First-principles data

r²SCAN+rVV10 run on hydrogenated amorphous silicon carbonitride (SiCN:H) with 21% H (modelled as Si46N32C26H28), reaction Si-H + HBr → Si-Br + H2 of one molecule with one Si-H bond, at one 1.5 Å bond picked as typical, with the attacked Si bonded to H at 1.50, C at 1.82, C at 1.84 and C at 1.88 Å, and the leaving H to 1 Si, with the molecule beside it, before it reacts (remark: the glass is a bond-switching model; other bonds change too) finished: Bader charge on the attacked Si atom = 2.76 e, atoms-in-molecules (AIM) net charge of the leaving hydrogen = -0.68 e, net Bader charge on the reacting molecule's Br = -0.09 e, partial charge (Bader) on the transferred H = 0.10 e
RPBE ΔSCF on r²SCAN+rVV10 geometries run on bare Pnma-NiSi(010) (shortest cell edge along b), C atom (in C6H7; bonded to 3 H and C) of reacted Pt(MeCp)Me3 (split into C2H6Pt (on Ni and Si), C6H7 (on Ni and Si) and CH3 (on Si)), adsorbed at an areal density of 0.89/nm² (remark: its lab check passed, but had no case like this; the thin slab distorts; the surface is metastable, as it has a lower form; other products may be lower) finished: C 1s core-level binding energy (CLBE, Fermi-level reference, aligned to one measured peak) = 284.95 eV
HISS run on missing indium atom near the interface of In0.5Ga0.5As coherently grown on InP(001), 3.7 Å into the InP from interface 1, at a site bonded to 4 P, Fermi level at the VBM of In0.5Ga0.5As, against tetragonal In (remark: one site in one model; the defect moves or rebonds away from this site; a hybrid's energy for a metal is a doubtful reference; not checked against measurements) finished: ΔE_f, charge state +1 = 3.58 eV, ΔE_f, charge state 0 = 4.49 eV
r²SCAN on HSE06 geometries run on o-HfO2 (Pca21), complex formed by strontium substituting for hafnium and tantalum substituting for hafnium (Sr(Hf)–Ta(Hf)), charge -2, spin 1/2, about C1 symmetry, nucleus: Hf with 7 O at 2.04 to 2.24 Å, 3.44 Å from the atom with the most spin (remark: the electron may be partly the host's own) finished: site spin magnetisation (Voronoi-cell integration) = 0.009 electrons
r²SCAN on r²SCAN+rVV10 geometries run on (OH + H)/Si(100)-(2×1) (one pair per dimer, all OH on one side of the row), Br atom (bonded to Ti; one of 4 alike) of intact adsorbed TiBr4, adsorbed at an areal density of 0.85/nm² (remark: the surface is metastable, as it has a lower form) finished: atoms-in-molecules (AIM) charge on Br in the ground state = -0.50 e, difference between the highest and lowest initial-state Br 3d5/2 shifts of like atoms = 0.38 eV
r²SCAN+rVV10 run on O3 adsorbed on a diamond (111) slab with each outermost C capped by one H, non-dissociative adsorption, θ = 1.14 nm⁻² (remark: not checked against measurements; the gap nearly closes, so it's sensitive to the cell and method) finished: energy of adsorption, negative when adsorption is favorable = -0.63 eV
DD-r²SCAN run on rhombohedral AlLaO3 (R-3c), complex formed by magnesium substituting for aluminum and an oxygen vacancy defect (Mg(Al)–Vac(O)), lowest-energy structure taken separately for each charge (remark: rough, as the host's stress is far from linear; not checked against measurements) finished: defect relaxation volume for q = 0 = 4.5 Å³
r²SCAN+rVV10 run on Q³ α-cristobalite SiO2(101) surface (4.9 SiOH nm⁻²), band of the torsion of OH bonded to Ge (mixed with the torsion of OH bonded to Si; the lower in wavenumber of 2 such; one mode per cell) at the reacting site after the step Ge-O-H* + Hf(NMe2)4 → Ge-O-Hf(NMe2)3* + HNMe2 (earlier: GeCl4 binds at O-H and loses Cl as HCl, then H2O replaces the grafted group's Cl with OH, releasing HCl (three times)), 1.6 nm² supercell (remark: not checked against measurements; the product may have lower forms; less sure, as it couples to atoms that were held) finished: surface-normal component of the infrared intensity per cell = 9.7 km/mol
PBEsol on r²SCAN geometries run on Fe interstitial in hydrogenated amorphous silicon nitride (a-SiN:H, 20 at.% H), charge q = +2, E_F − E_VBM = E_g/2, mean of the per-cell minimum-energy sites (remark: not checked against measurements; the glass is a bond-switching model; the guest binds to a flaw of the glass in some cells) finished: formation energy in the Fe-rich limit (bulk Fe reference) = 3.48 eV, solution energy (atomic Fe reference) = -2.17 eV
PBEsol on rescaled r²SCAN geometries run on Al3Cu2 (P-3m1) (remark: not checked against measurements) finished: area-normalized bulk ballistic conductance G_bal/A along [2-1-10] at room temperature = 0.580 ×10¹⁵ S/m²
ωB97M-V//r²SCAN+rVV10 run on (111) surface of BaF2, reaction Ba* + 2 F* + 2 pyridine(g) → Ba vacancy + BaF2(py)2(g) (py = pyridine) at a top Ba atom (originally bonded to 7 F), surface unit cell of 1.48 nm² (remark: not checked against measurements) finished: overall ΔE per removed atom = 4.70 eV
r²SCAN run on NTa (P-6m2), freestanding 1.3 nm (0001) film, 9 atomic planes, Ta termination on each side, ordered F adsorption on the top surface at 6.7 atoms nm⁻², [11-20] transport at 300 K, from projections onto atom-centered spheres (remark: a slightly lower magnetic state may exist) finished: fraction of the ballistic conductance carried by layer 6 from the top (N) = 0.2 %, fraction of the ballistic conductance carried by layer 7 from the top (Ta) = 6.4 %, fraction of the ballistic conductance carried by layer 8 from the top (N) = 3.1 %, fraction of the ballistic conductance carried by layer 9 from the top (Ta) = 69.1 %
HSE06 run on sapphire (Al2O3), manganese substituting for aluminum (Mn(Al)), charge +1, spin 3/2, about C3 symmetry, nucleus: Mn with 6 O at 1.87 to 1.92 Å, part of the defect and with the most spin (remark: not checked against measurements) finished: C_Q(⁵⁵Mn) = 2.03 MHz, asymmetry parameter η = 0.00
r²SCAN run on AlN, complex formed by oxygen substituting for nitrogen and silicon substituting for aluminum (O(N)–Si(Al)), charge 0, Cs symmetry, local vibrational mode: the highest of 2, mostly of atoms other than the defect's O and Si, in a phonon gap finished: normalized kinetic energy distribution (KED) weight in the mode for a neighboring N atom 1.86 Å away from the defect's Si = 0.32, normalized kinetic energy distribution (KED) weight in the mode for a neighboring N atom 1.87 Å away from the defect's Si = 0.26, proportion of the vibrational mode's kinetic energy localised on the silicon of the defect = 0.09
RPBE ΔSCF on r²SCAN+rVV10 geometries run on bare Pt(111) slab, C atom (in CO; bonded to O, and to 3 Pt of the surface; one of 2 alike) of the adsorbed product of the step W(CO)5* → W(CO)4* + CO* (earlier: W(CO)6 dissociates at its bond to CO), adsorbed at an areal density of 0.94/nm² (remark: its lab check passed, but had no case like this; the program warned about the relaxation's electronic state; the product may have lower forms) finished: C 1s core-level binding energy (CLBE, Fermi-level reference, aligned to one measured peak) = 285.67 eV
HSE06 run on SiO2 (nitrided) on SiC (4H polytype, polar planes), Si atom (bonded to 2 O at 1.62 to 1.63 Å and 2 N at 1.67 to 1.92 Å; 2.5 Å from the defect's centre; 1.7 Å into the amorphous SiO2 from the interface at the Si face (0001) of 4H-SiC) at an O vacancy (charge +2; 3.9 Å into the amorphous SiO2 from the interface at the Si face (0001) of 4H-SiC) in a stack (remark: one small model of the interface) finished: ground-state intrinsic atomic orbital (IAO) charge on the silicon atom = 1.64 e
r²SCAN run on amorphous 1:2:1 indium-gallium-zinc oxide, In atom (bonded to 5 O; 3.62 Å from the defect) at an O vacancy (charge +2; the missing O was bonded to 2 Ga and 2 Zn; nearest metals Ga at 2.1 Å, Zn at 2.2 Å, Zn at 2.5 Å, Ga at 2.6 Å and Ga at 3.4 Å) (remark: not checked against measurements; a learned potential made the glass; without the cell's charged background, about 0.2 eV higher per unit of positive charge; with the core hole its sign may differ) finished: initial-state In 1s core-level binding energy shift relative to the In average in the defect-free film = 0.46 eV, initial-state indium 1s core-electron binding energy minus that of the same atom without the defect = 0.06 eV
r²SCAN run on H interstitial in amorphous In-Sn-O (In:Sn = 9:1), H attached to In (1.74 Å) and a second In (1.89 Å), 2.30 Å from the closest O, charge state q = -1 (remark: a learned potential made the glass; this method's wavenumbers just missed their lab check) finished: maximum harmonic vibrational wavenumber of H = 1930 cm^-1, q_Bader(H) = -0.43 e
r²SCAN+rVV10 run on a-Y2Si2O7, one H2 molecule, at one cell's bottleneck, in a ring of 3 Y, 1 Si and 4 O atoms, centred 1.6 Å from the nearest atom of the undisturbed glass, closest contact H to O 1.75 Å, at the transition state (remark: a learned potential made the glass; a lower path may be missing) finished: QTAIM charge of the molecule = -0.04 e, intramolecular bond length = 0.748 Å, maximum host-atom displacement = 0.67 Å, strain energy of the glass network = 0.66 eV
RPBE on r²SCAN geometries run on Cu-site La in amorphous Cu50Ta50, avg. over sites (remark: the same calculation in r2SCAN missed its lab check; a learned potential made the glass; some hops differ from the host atom's; only 1 site gave a value; sites were chosen for an easy hop of the host's atom) finished: activation energy of the vacancy hop relative to that of Cu itself (difference in barriers minus vacancy binding) = -0.74 eV
RPBE//rev-vdW-DF2 run on reaction (CH3)2NNH2* → N(CH3)2* + NH2* on Ru(0001) precovered with 1.3 dmbd per nm², 1.59 nm² cell, dmbd: 2,3-dimethylbutadiene (remark: any barrier to entering the layer is left out) finished: E_TS − E(gas-phase reactant) = 0.28 eV
r²SCAN+rVV10 run on (0001) surface of LaF3, reaction La* + 3 F* + NH3(g) → La vacancy + LaF2(NH2)(g) + HF(g) at a top La atom (originally bonded to 9 F), surface unit cell of 1.33 nm² (remark: this method missed its lab check on which materials etch) finished: overall ΔE per removed atom = 7.87 eV
r²SCAN+rVV10 run on amorphous Ta2O5 with 4.7 OH per nm², reaction O-TaCl4* + H2O → O-TaCl3(OH)* + HCl (co-reactant's ligand exchange; following O-H* + TaCl5 → O-TaCl4* + HCl; the grafted Ta is bonded to one O of the surface; one surface proton has also moved), 1.27 nm² cell (remark: one patch of a glass that a learned potential made; the reference surface relaxed to a lower form) finished: ZPE correction to the activation energy relative to the adsorbed state = -0.05 eV, zero-point vibrational energy (ZPVE) correction to the transition state energy with respect to the isolated reactants = 0.06 eV, vibrational zero-point contribution to the adsorption energy ΔE_ads in the pre-reaction complex = 0.11 eV, vibrational zero-point energy of the separated products relative to the separated reactants = -0.08 eV
r²SCAN run on intermetallic CuAl2 (I4/mcm), Cl-O complex (off-center substitutional Cl at the Al site, interstitial O), θ phase structure, 96-site supercell, 4.26 Å apart, sharing no host neighbours, Cl beside 3 Al, O beside 4 Al (remark: not checked against measurements; the lone Cl has another site of nearly the same energy; may include binding to the vacancy beside Cl) finished: binding energy E_b (positive values indicate an attractive interaction) = 0.189 eV
r²SCAN run on amorphous 1:1:4 indium-gallium-zinc oxide, Zn atom (bonded to 4 O; to 5 O without the defect; 2.70 Å from the defect) at interstitial H (charge -1; as a hydroxyl; nearest metals Zn at 2.3 Å, Zn at 2.7 Å, Zn at 2.7 Å, Ga at 2.8 Å and In at 2.8 Å) (remark: such values missed their lab check; a learned potential made the glass; metals trap two of the electrons, and in HSE06 such forms are almost never as stable as charge +1; includes a lasting rearrangement of the glass) finished: ⁶⁷Zn NMR quadrupolar coupling parameter C_Q = 24.4 MHz, electric field gradient asymmetry parameter = 0.25
RPBE//rev-vdW-DF2 run on SiH2Cl adsorbed on Si-terminated C54-TiSi2(111) precovered with 1.7 C6H6 per nm², 1.82 nm² cell (remark: the same calculation in rev-vdW-DF2 missed its lab check on clean surfaces; the clean surface's cell may differ in width) finished: change in adsorption energy relative to the clean surface (positive = weaker binding) = -0.07 eV
r²SCAN+rVV10 run on beryllium- and hafnium-codoped wurtzite AlN, with 8.33% and 8.33% of cation sites occupied, respectively, zero pressure, single Al40Be4Hf4N48 SQS realization, lowest switching path found with all atoms free to move independently, 48 f.u. (remark: not checked against measurements) finished: polarization switching barrier = 74.3 meV per formula unit
ωB97M-V/SMD//B3LYP-D4 with 12 explicit outer waters run on the aqueous equilibrium [Ru(C6H4O2)2(H2O)2]⁻ ⇌ [Ru(C6H4O2)2(OH)(H2O)]²⁻ + H⁺, ligand, in any protonation state: catecholate (remark: this method missed its lab check; the method's mean absolute error on like measurements is 1.6 log units) finished: pK_a at 25 °C = 8.7, standard-state reaction Gibbs free energy (25 °C) = 49.7 kJ/mol
HSE06 run on β-N4Si3 (P63/m), complex formed by titanium substituting for silicon and a nitrogen vacancy defect (Ti(Si)–Vac(N)), 3-coordinate N site, mean N–Si bond length 1.73 Å, spin-only moments 0 μB (charge +3) and 1 μB (charge +2), charge +2 in a higher-lying local minimum (remark: it has rearranged away from the named sites; one charge is never the lowest (negative U); such values missed their lab check) finished: structural relaxation energy of the q = +3 state from the atomic positions of the q = +2 state = 0.70 eV, HR factor, q = +3, starting at the q = +2 geometry = 11, effective vibrational quantum ħΩ at charge +3 along the generalized coordinate Q between charge states +3 and +2 = 50 meV, structural relaxation energy of the q = +2 state from the atomic positions of the q = +3 state = 0.70 eV, HR factor, q = +2, starting at the q = +3 geometry = 12, effective vibrational quantum ħΩ at charge +2 along the generalized coordinate Q between charge states +3 and +2 = 49 meV
ωB97M-V/SMD//B3LYP-D4 with no outer waters run on aqueous [Mg(C6H5O2)(H2O)4]⁺, octahedral, singlet, ligand bound by 1 phenolic O and 1 phenolic OH, protonated at coordinated phenolic O; ligand, in any protonation state: catecholate finished: highest occupied orbital eigenvalue ε_H = -7.721 eV, LUMO eigenvalue (state may have diffuse character) = 0.458 eV, continuum solvation free energy ΔG_solv = -346.8 kJ/mol, dipole moment (origin at the center of mass) = 16.66 D
DD-PBE0 on HSE06 geometries run on monoclinic Ga2O3, beryllium substituting for gallium (Be(Ga)), charge +1, spin 1, on the Ga site with 4 O at a mean 1.84 Å, about C1 symmetry, nucleus: O with 1 Be at 1.73 Å and 2 Ga at 1.93 to 2.13 Å, 2.67 Å from the atom with the most spin (remark: a lower, rearranged state exists) finished: isotropic hyperfine interaction with the oxygen-17 nucleus = -33.7 MHz, anisotropic part b of the ¹⁷O hyperfine interaction (A∥ = a_iso + 2b) = -58.7 MHz, ¹⁷O quadrupole coupling constant = -10.4 MHz, site spin magnetisation (Voronoi-cell integration) = 0.756 electrons
HISS run on arsenic vacancy with O added, close to the interface between Al2O3 and As-terminated In0.5Ga0.5As(001), in the In0.5Ga0.5As, 1.1 Å away from interface 1 with Al2O3, top (001) face, arsenic termination (remark: one site in one model; includes a wider rearrangement of the stack; not checked against measurements) finished: reaction energy ΔE of passivation by atom exchange with O2 molecules, for a Fermi level in the middle of the In0.5Ga0.5As band gap (ΔE < 0 if exothermic) = -3.71 eV, passivation reaction energy (negative if exothermic) from H2O, releasing H2 (Fermi level at mid-gap of In0.5Ga0.5As) = -0.95 eV